{"formula": "CaMn2As2", "sg": "P-3m1, trigonal", "case": "substitutional tellurium impurity at the arsenic site (Te_As), 1 in 12", "xc": "DFT (LDA)", "remark": "doubtful", "net μ_spin per cell [μ_B]": 0.050, "maximum local spin moment [μ_B]": 4.297}
{"formula": "RuAgF6", "sg": "P-31c, trigonal", "case": "substitutional iron impurity at the ruthenium site (Fe_Ru), 1 in 6", "xc": "DFT (r2SCAN)", "net μ_spin per cell [μ_B]": 18, "maximum local spin moment [μ_B]": 2.991}
{"formula": "Sr2LaNbN4", "sg": "Pmn21, orthorhombic", "case": "neutral vacancy on the nitrogen sublattice (V_N) (site 1 of 3), 32-atom cell", "xc": "mBEEF", "net μ_spin per cell [μ_B]": 1}
{"formula": "Sr2Rh4NiSb3", "sg": "P-4m2, tetragonal", "case": "neutral strontium on the rhodium site (Sr_Rh) (site 3 of 3), 30-atom cell", "xc": "hybrid DFT (HSE06)", "remark": "doubtful", "net μ_spin per cell [μ_B]": 1.335}
{"formula": "SrAuO2", "sg": "C2/m, monoclinic", "case": "substitutional phosphorus impurity at the oxygen site (P_O) (4-fold site), 1 in 12", "xc": "AM05", "net μ_spin per cell [μ_B]": 1, "maximum local spin moment [μ_B]": 0.275}
{"formula": "hexagonal BaTiO3", "sg": "P63/mmc, hexagonal", "case": "substitutional hydrogen impurity at the oxygen site (H_O) (site 1 of 2), 1 in 18", "xc": "hybrid DFT (HSE06)", "remark": "doubtful", "net μ_spin per cell [μ_B]": 0.500, "maximum local spin moment [μ_B]": 0.140}
{"formula": "mullite-type Bi2Al4O9", "case": "substitutional titanium impurity at the bismuth site (Ti_Bi), 1 in 4", "xc": "PBEsol+U", "net μ_spin per cell [μ_B]": 1, "maximum local spin moment [μ_B]": 0.873}
{"formula": "InGa3Te3Se", "sg": "P3m1, trigonal", "case": "substitutional bismuth impurity at the selenium site (Bi_Se), 1 in 4", "xc": "DFT (LDA)", "remark": "doubtful", "net μ_spin per cell [μ_B]": 0.001, "maximum local spin moment [μ_B]": 0.000}
{"formula": "SnI2O6F2", "sg": "P21, monoclinic", "case": "neutral vacancy on the fluorine sublattice (V_F) (site 2 of 2), 44-atom cell", "xc": "rVV10", "remark": "doubtful: the cell isn't fully relaxed", "net μ_spin per cell [μ_B]": 0.998, "maximum local spin moment [μ_B]": 0.130}
{"formula": "NiAs-type BaO", "sg": "P63/mmc, hexagonal", "case": "substitutional gadolinium impurity at the barium site (Gd_Ba), 1 in 18", "xc": "HSE06+SOC", "net μ_spin per cell [μ_B]": 5.952, "maximum local spin moment [μ_B]": 6.785, "magnitude of the largest atomic orbital magnetic moment [μ_B]": 0.011}
{"formula": "ZnS", "sg": "Cm, monoclinic", "case": "substitutional rhenium impurity at the zinc site (Re_Zn) (site 3 of 5), 1 in 15", "xc": "DFT (r2SCAN)", "remark": "doubtful: a missing or small moment may come from starting with too little spin, or none", "net μ_spin per cell [μ_B]": 1.001, "maximum local spin moment [μ_B]": 0.602}
{"formula": "RbLiPdF6", "sg": "P312, trigonal", "case": "neutral vacancy on the fluorine sublattice (V_F), 27-atom cell", "xc": "optB86b-vdW", "net μ_spin per cell [μ_B]": 1, "maximum local spin moment [μ_B]": 0.608}